First-principles data

In3Ga3SeTe5 [Cm] by r2SCAN+D3(BJ) => hole mass (harmonic mean over directions) 0.391 m_e
CdSn3Se4 [R-3m], Se(Sn)^{0} (site 2 of 2), 32-atom cell by r2SCAN => mean outward shift of the defect site's first shell of neighbours 0.044 Å, largest shift of a host atom 0.379 Å
Mg3AuAg2, (101) film, about 9 Å thick ({310} on the underlying cubic axes) by HSE06 => calculated band gap 0.00 eV
MgCd2Te3 [P3m1] by HSE06 => calculated widest gap near the Fermi level 1.874 eV, calculated gap between filled and empty levels 1.874 eV
TiVPt6 [P4/mmm] by mBEEF => net magnetic moment 0.21 μB per atom
Ga2SbAs [Cmmm] by r2SCAN => density 5.138 g/cm³, mean distance to the nearest neighbour 2.513 Å, lattice constant a 9.964 Å, lattice constant b 10.43 Å, lattice constant c 4.180 Å, mean distance from As to its 4 nearest neighbours 2.482 Å
Ga2Al [P4/mmm], Va(Ga)^{0}, 54-atom cell by HSE06 => density of states within about 0.4 eV of the Fermi level 0.345 states/eV per atom
KNaGdTaO5 [P4/nmm], F(O) (4-fold site), 1 in 20 by HSE06 (remark: doubtful: it includes the strain energy of another functional's geometry) => substitution energy 1.30 eV
L12 AuCu3 [Pm-3m], Rh substituting for Cu, 16.7% Rh by r2SCAN => mean distance from the doped site to its 12 nearest neighbours 2.666 Å, change in volume per atom 2.514 %
Y2ScGa3O9 [P63] by PBEsol => mean electron effective mass 0.39 electron masses
KRbLi2Te2 [P4mm] by r2SCAN+D3(BJ) => mean electron effective mass 0.27 electron masses
Cs2TlMnCl6 [Fm-3m], (110) slab, 11.2 Å film by PBEsol => mean distance to the nearest neighbour 2.654 Å, distance between the film's outermost nuclei 10.41 Å, shortest distance between two atoms 2.240 Å
CsRb3Au4O4 [Imm2] by MACE-MPA-0 (machine-learned potential) => shear modulus (Hill average) 10.20 GPa, Young's modulus (Hill average) 26.99 GPa, highest zone-centre vibration of the computed cell 488.4 cm⁻¹, energy of mixing from RbAuO and CsAuO in the I4/mmm structure 4.949 meV/atom, Poisson's ratio (Hill average) 0.323, longitudinal speed of sound in a polycrystal 2.437 km/s
PtAg2 [P2/m], (100) surface, 13.8 Å film by r2SCAN => mean distance to the nearest neighbour 2.787 Å, distance between the film's outermost nuclei 11.96 Å, shortest distance between two atoms 2.708 Å
SrCaAg [I4mm], (100) surface, 9.5 Å film by r2SCAN => mean distance to the nearest neighbour 3.180 Å, distance between the film's outermost nuclei 7.780 Å, shortest distance between two atoms 3.041 Å
Au5Sn2Sb2 [C2/m], (010) slab, 6.7 Å film by PBEsol => density of states within about 0.2 eV of the Fermi level 0.483 states/eV per atom
Ir3Co4 [R-3m] by PBEsol => bulk modulus 287 GPa
SrBi2HfS6 [R3] by PBEsol => formation energy -1.07 eV per atom
Zn13Fe2S6Se9 [P1], far pair by r2SCAN+rVV10 => net spin moment of the cell 8 μB, largest spin moment on one atom 3.385 μB
TiCr3Te8 [R-3m], sheet, 1 layer by TM => net magnetic moment 0.65 μB per atom
IrBiO4, (001) film, about 7 Å thick (on the ordered crystal's own axes), with Sb for the outermost Bi by PBEsol => work function 5.71 eV
MgPt5Ga [P4/mmm], Va(Pt)^{0} (12-fold site), 28-atom cell, from the pure elements by HSE06 (remark: doubtful: it includes the strain energy of another functional's geometry) => formation energy 0.98 eV
BaSrSnO4 [Cmcm] by PBEsol+D3 (remark: doubtful: it includes the strain energy of another functional's geometry) => energy of mixing from Ba2SnO4 and Sr2SnO4 in the I4/mmm structure 13.14 meV/atom
Y2Ni2Sn, (010) film, about 11 Å thick by HISS => work function 3.68 eV
Ge2C [P21] by PBEsol => density of states within about 0.4 eV of the Fermi level 0.177 states/eV per atom
Ti3NbRu4 [P4/mmm], (110) slab, 6.5 Å film by PBEsol => density of states within about 0.2 eV of the Fermi level 0.797 states/eV per atom
LaRuIrAs2 [I-4m2] by PBEsol => density of states within about 0.4 eV of the Fermi level 0.564 states/eV per atom
Sr4Bi2O [P21/m], Bi(i)^{0}, 28-atom cell, from the pure elements by PBEsol (remark: doubtful) => formation energy 0.74 eV
Ga3NPAs [Imm2], (100) slab, 3.7 Å film by PET-OMAD-S+D3(BJ) (machine-learned potential) => surface energy 0.86 J/m²
Zr2TaGe2 [P4/mbm], Ge(Zr)^{0}, 40-atom cell by HSE06 => density of states within about 0.4 eV of the Fermi level 0.359 states/eV per atom
GaAl6PAs6 [R3m], P(Al)^{0} (site 5 of 6), 42-atom cell by r2SCAN => mean outward shift of the defect site's first shell of neighbours 0.068 Å, largest shift of a host atom 0.105 Å
TiNbCo2Pt2Al2 [C222] by MACE-MPA-0 (machine-learned potential) => shear modulus (Hill average) 67.91 GPa, Young's modulus (Hill average) 182.6 GPa, highest zone-centre vibration of the computed cell 335.4 cm⁻¹, energy of mixing from TiCoPtAl and NbCoPtAl in the I-4m2 structure 4.379 meV/atom, Poisson's ratio (Hill average) 0.344, longitudinal speed of sound in a polycrystal 5.270 km/s